{"compound": "hydroxylated α-Al₂O₃(0001) slab bearing 15.3 bridging OH per square nanometer of surface", "system": "band of the antisymmetric C-H stretch of CH3 bonded to N (the lower in wavenumber of 2 such; 2 modes per cell) at the reacting site after the step O-H* + SiMe2(NMe2)2 → O-SiMe2(NMe2)* + HNMe2, computational cell 1.4 nm² in area", "method": "rev-vdW-DF2", "remark": "not checked against measurements; the product may have lower forms", "infrared intensity (per cell, field normal to the surface) [km/mol]": 8.9}
{"compound": "amorphous SiO₂ slab bearing 4.1 OH per square nanometer of surface", "system": "band of the Si-O stretch of O bonded to Hf and Si (mixed with the Si-O stretch of OH bonded to Si; motion of the slab's own bonds; the higher in wavenumber of 2 such; one mode per cell) at the reacting site after the step O-H* + O-Hf(C5H5)(NMe2)2* → (O)2Hf(C5H5)(NMe2)* + HNMe2 (earlier: HfCp(NMe2)3 binds at O-H and loses NMe2 as HNMe2), computational cell 1.5 nm² in area", "method": "r²SCAN+rVV10", "remark": "not checked against measurements; one small patch, and a learned potential made the glass; the product may have lower forms", "infrared intensity (per cell, field normal to the surface) [km/mol]": 440}
{"compound": "Si(001)-2×1 with all other surface sites capped by H", "system": "band of the umbrella of CH3 bonded to Ge (one mode per cell) at the reacting site after the step SiH3CH3(g) → SiH3* + CH3* (at the two atoms of one dimer (bare Ge and bare Ge)), computational cell 2.4 nm² in area", "method": "rev-vdW-DF2", "remark": "not checked against measurements; the product may have lower forms", "infrared intensity (per cell, field normal to the surface) [km/mol]": 2.0}
{"compound": "H-terminated Si₀.₅Ge₀.₅(100)-(2×1) (one H per dimer atom)", "system": "band of the antisymmetric C-H stretch of CH3 bonded to N (the higher in wavenumber of 2 such; 3 modes per cell) at the reacting site after the step Si-H* + Hf(NMe2)4 → Si-Hf(NMe2)3* + HNMe2, computational cell 1.2 nm² in area", "method": "rev-vdW-DF2", "remark": "not checked against measurements; one random arrangement of the alloy; the product may have lower forms", "infrared intensity (per cell, field normal to the surface) [km/mol]": 4.2}